DFT results

| Compound | Space group | Method | Γ-point frequency of the computational cell's topmost phonon branch [cm-1] | Energy of mixing ΔE_mix (reference states: In2Al2N3As and In2Ga2N3As, both in space group Pm) [meV/atom] |
|---|---|---|---|---|
| In2AlGaN3As | Pm, #6 | PET-OMAD-S (machine-learned potential) | 631.2 | -4.004 |